Ge3OSe5 in P1
functional: r²SCAN
maximum phonon frequency at Γ (simulation cell): 766.5 cm-1
energy relative to the composition-weighted average of GeO2 and GeSe2 in their P3121 forms: 53.46 meV atom⁻¹

Al2GaN2P in Cm
functional: SevenNet-l3i5 (machine-learned potential)
maximum phonon frequency at Γ (simulation cell): 633.0 cm-1